Computed values

Task: estimate the r²SCAN+rVV10 result for nickel thiocyanate (Ni(SCN)2) in C2/m.
Answer: electron effective mass m* (in-plane) 2.5 m_e, electron DOS mass mde 9.8 m_e, effective conduction band density of states (300 K) 7.8e+20 per cm³, E(next same-spin CB) − E(lowest CB) 0.48 eV, mh* 1.1 m_e and effective mass of holes within the layers 0.76 m_e

Q: What does r²SCAN+rVV10 give for RbLiSnO2 in C2/m?
A: The electron effective mass m* (in-plane) is 0.72 m_e, the electron DOS mass mde is 1.0 m_e, the effective conduction band density of states (300 K) is 2.6e+19 per cm³, the energy of the next conduction band above the lowest one is 1.01 eV, the mh* is 2.3 m_e and the effective mass of holes within the layers is 2.2 m_e.

Task: estimate the r²SCAN+rVV10 result for GaSnI2Cl in Cmcm.
Answer: electron effective mass m* (in-plane) 0.47 m_e, electron DOS mass mde 0.73 m_e, effective conduction band density of states (300 K) 1.6e+19 per cm³, energy of the next conduction band above the lowest one 0.06 eV, mh* 0.54 m_e and effective mass of holes within the layers 0.58 m_e

Q: What does r²SCAN+rVV10 give for NaBr·2H2O in P2_1/c?
A: The electron effective mass m* (in-plane) is 0.43 m_e, the electron DOS mass mde is 0.43 m_e, the effective conduction band density of states (300 K) is 7e+18 per cm³, the energy of the next conduction band above the lowest one is 1.59 eV, the mh* is 17 m_e and the effective mass of holes within the layers is 16 m_e.

Q: What does r²SCAN+rVV10 give for C3H10I3NO3Pb in C2?
A: The electron effective mass m* (in-plane) is 0.19 m_e, the electron DOS mass mde is 1.6 m_e, the effective conduction band density of states (300 K) is 5.2e+19 per cm³, the energy of the next conduction band above the lowest one is 0.06 eV, the mh* is 0.89 m_e and the effective mass of holes within the layers is 0.59 m_e.

Q: What does r²SCAN+rVV10 give for C5H7AgO2 in P2_1/c?
A: The electron effective mass m* (in-plane) is 2.8 m_e, the electron DOS mass mde is 6.7 m_e, the effective conduction band density of states (300 K) is 4.3e+20 per cm³, the energy of the next conduction band above the lowest one is 0.00 eV, the mh* is 3.6 m_e and the effective mass of holes within the layers is 2.4 m_e.

Task: estimate the r²SCAN+rVV10 result for tin monosulfide (SnS) in Cmc2_1.
Answer: electron effective mass m* (in-plane) 0.75 m_e, electron DOS mass mde 0.40 m_e, effective conduction band density of states (300 K) 6.4e+18 per cm³, energy of the next conduction band above the lowest one 1.85 eV, mh* 0.33 m_e and effective mass of holes within the layers 0.26 m_e
Experiment gives SnS (orthorhombic, Pnma) a hole mass of 0.95 m_e (density-of-states).

Task: estimate the r²SCAN+rVV10 result for InBr2F in Immm.
Answer: electron effective mass m* (in-plane) 0.32 m_e, electron DOS mass mde 0.34 m_e, effective conduction band density of states (300 K) 5e+18 per cm³, energy of the next conduction band above the lowest one 3.83 eV, mh* 2.8 m_e and effective mass of holes within the layers 2.7 m_e

Q: What does r²SCAN+rVV10 give for C9H10NO12Pr in P-1?
A: The electron effective mass m* (in-plane) is 4.7 m_e, the electron DOS mass mde is 6.2 m_e, the effective conduction band density of states (300 K) is 3.9e+20 per cm³, the energy of the next conduction band above the lowest one is 0.17 eV, the mh* is 12 m_e and the effective mass of holes within the layers is 8.4 m_e.

Q: What does r²SCAN+rVV10 give for Pr(NH2SO3)3·2H2O in P-1?
A: The electron effective mass m* (in-plane) is 5.9 m_e, the electron DOS mass mde is 2.9 m_e, the effective conduction band density of states (300 K) is 1.2e+20 per cm³, the energy of the next conduction band above the lowest one is 0.01 eV, the mh* is 23 m_e and the effective mass of holes within the layers is 37 m_e.

Q: What does r²SCAN+rVV10 give for IrBrCl2 in C2/m?
A: The electron effective mass m* (in-plane) is 2.4 m_e, the electron DOS mass mde is 3.6 m_e, the effective conduction band density of states (300 K) is 1.7e+20 per cm³, the energy of the next conduction band above the lowest one is 0.00 eV, the mh* is 1.5 m_e and the effective mass of holes within the layers is 1.3 m_e.

Task: estimate the r²SCAN+U+rVV10 result for Mn2VO9 in P21.
Answer: electron effective mass m* (in-plane) 6.7 m_e, electron DOS mass mde 5.4 m_e, effective conduction band density of states (300 K) 3.1e+20 per cm³, E(next same-spin CB) − E(lowest CB) 0.00 eV, mh* 5.0 m_e and effective mass of holes within the layers 3.4 m_e